Computed values

Hf8 N5 [P-4m2], neutral N vacancy (site 1 of 4), 26-site supercell by PBEsol -> density of states within about 0.4 eV of the Fermi level 0.516 states/eV per atom
tetragonal BaZn2As2, substitutional Te impurity at the As site, sublattice concentration 1/10 by vdW-DF (remark: doubtful: it includes the strain energy of another functional's geometry) -> substitution energy 0.48 eV
2H-CdI2, sheet, 1 layer thick by PBE+D3(BJ) -> hole mass (harmonic mean over directions) 0.725 m_e
Ta3Hf3Ti2Si8 [Pmm2] by r2SCAN (remark: doubtful: it includes the strain energy of another functional's geometry) -> energy of mixing from Ta3Ti5Si8 and Ta3Hf5Si8 in the Pmm2 structure 6.353 meV/atom
N1 Nb2 O15 Ta2 Y4 [P1] by PBE0 -> computed gap between filled and empty levels 3.109 eV, largest spin moment on one atom 0.581 μB
CdAs2O6 [P-31m], neutral As vacancy, 27-atom cell by r²SCAN+rVV10 -> computed widest gap near the Fermi level 0.927 eV, computed gap between filled and empty levels 0.619 eV
Au1 O2 Rb1(100) surface [Cmcm], 7.1 Å thick by PBE -> ionization energy 3.65 eV
C1 Se1 Zr2 [R-3m], neutral N at an interstitial site, 28 atoms per supercell, pure elements as reference by PET-OMat-S (machine-learned potential) -> formation energy 0.76 eV
CoNiB2 [Amm2], C substituting for B (next to 2 B), 25% C by LDA (remark: doubtful: the average over energy may be far from the value at the Fermi level itself, and can even change the other way) -> density of states within about 0.4 eV of the Fermi level 0.480 states/eV per atom
anhydrite (CaSO4) [Cmcm], (100) surface, 3.5 Å film by LAK -> electron affinity 1.75 eV
AgAl6 [R-3], Au substituting for Ag, 1 in 4 by LDA -> density of states within about 0.4 eV of the Fermi level 0.380 states/eV per atom
As1 Ga1 In1 N1 [R3m] by LDA (remark: doubtful) -> mean Fermi velocity 3.783 10⁵ m/s
In2GaAl2As5 [R3m] by PET-OMAD-S (machine-learned potential) -> elastic constant C44 25.73 GPa
ordered W0.5Mo0.5S2 [Cm], sheet, 2-layer-thick film by r²SCAN+D3(BJ) -> mean distance to the nearest neighbour 2.401 Å, height between the outermost atoms 9.326 Å, mean spacing of the layers 6.205 Å
Li1 S2 Y1 [R-3m], neutral S vacancy, 28 atoms per supercell, pure elements as reference by PET-MAD-S 1.6 (machine-learned potential) -> formation energy 4.83 eV
S1 Se1 W1 [P-3m1] by PBE+D3(BJ) -> lattice constant a 3.216 Å, lattice constant c 12.47 Å, density 8.768 g/cm³, mean distance to the nearest neighbour 2.452 Å, mean spacing of the layers 6.235 Å